Compound & Symmetry & Functional & Result & measured \\
\hline
Cs2K & I4/mmm, #139 & r²SCAN+rVV10 & density 1.64 g/cm³; energy above competing phases -7 meV/atom; cohesive energy 0.83 eV/atom; states at Fermi level 1.10 per eV per atom & - \\
Bi12TiO20 & I23 & DFT-r2SCAN & density 8.96 g/cm³; energy above competing phases -8 meV/atom; cohesive energy 4.18 eV/atom & density 9.074 g/cm³ \\
Te4O9 & R-3 & r²SCAN+rVV10 & density 5.98 g/cm³; energy above competing phases -6 meV/atom; cohesive energy 3.84 eV/atom & density 5.9 g/cm³ (single crystal) \\
L12 YPt3 & - & DFT-r2SCAN & density 16.28 g/cm³; energy above competing phases -60 meV/atom; cohesive energy 6.35 eV/atom; states at Fermi level 0.72 per eV per atom & - \\